Simulation summary

| compound | space group | case | functional | remark | γ_surf [J m-2] |
|---|---|---|---|---|---|
| Cd1 Hg1 S2 (100) surface | Pmn21 | 8.3 Å film | PET-MAD-S 1.6 (machine-learned potential) | - | 0.3 |
| Na3As-type trirubidium antimonide (0001) surface | - | 11.1 Å film | PBEsol | - | 0.2 |
| IrCuAl2 | Cmme | (110) surface, 6.5 Å film | PBE | - | 1.6 |
| tungsten digermanide (001) surface | I4/mmm | 8.2 Å film | SevenNet-0 (machine-learned potential) | - | 0.2 |
| La4 N2 Se3 (100) surface | Pnnm | 7.2 Å film | r²SCAN+SOC | doubtful: it includes the strain energy of another functional's geometry | 0.7 |
| Si4 Ta1 W1 (010) surface | Cmmm | 12.0 Å film | PBE | doubtful: it includes the strain energy of another functional's geometry | 2.3 |
| CdMnTe2 | P-3m1 | (11-20) surface, 8.5 Å film | PET-OMat-S (machine-learned potential) | - | 0.1 |
| Ni1 Si1 V1 (110) surface | F-43m | 7.7 Å film | PET-OMat-S (machine-learned potential) | - | 2.0 |
| C54 titanium digermanide (010) surface | - | 10.7 Å film | PBE | doubtful: it includes the strain energy of another functional's geometry | 1.3 |
| Al1 Ga1 P2 (11-20) surface | R3m | 5.8 Å film | PW91 | doubtful: it includes the strain energy of another functional's geometry | 0.9 |
| Cd3 Mg1 S2 Te2 (11-20) surface | R3m | 10.8 Å film | r2SCAN | doubtful: it includes the strain energy of another functional's geometry | 0.3 |
| CaCd2As2 | P-3m1 | (11-20) surface, 4.5 Å film | PET-OMAD-S+D3(BJ) (machine-learned potential) | - | 1.0 |
| ε-Cu3Sn | Pmmn | (100) surface, 4.3 Å film | PBE+D3(BJ) | doubtful: it includes the strain energy of another functional's geometry | 1.4 |
| MnCoNi2 | F-43m | (110) surface, 5.9 Å film | PBEsol | - | 2.3 |
| TiWGe2Si2 | C2 | (100) surface, 4.2 Å film | PBEsol | - | 1.6 |
| Al1 Cu2 Ni1 (11-20) surface | R-3m | 6.5 Å film | MACE-MPA-0 (machine-learned potential) | - | 1.4 |
| zinc germanium dinitride (11-20) surface | R3m | 9.5 Å film | MACE-MPA-0+D3(BJ) (machine-learned potential) | - | 1.4 |
| SiSe2 | I-42d | (110) surface, 12.1 Å film | AM05 | doubtful: it includes the strain energy of another functional's geometry | 0.5 |
| oP10-chromium tetraboride (010) surface | - | 8.2 Å film | PBEsol | - | 4.5 |
| indium monoantimonide (010) surface | Pmmn | 8.8 Å film | PBEsol | doubtful: it includes the strain energy of another functional's geometry | 0.5 |
| rock-salt CaSe | Fm-3m | (001) surface, 8.8 Å film | PBEsol | - | 0.4 |
| calcium digermanide (10-10) surface | P63mc | 10.4 Å film | PBEsol | - | 1.0 |
| Co1 Cu1 (10-10) surface | P-3m1 | 4.3 Å film | MEAM (force field) | - | 1.6 |
| zinc blende boron monophosphide (110) surface | - | 4.8 Å film | PBE+D3(BJ) | doubtful: it includes the strain energy of another functional's geometry | 2.4 |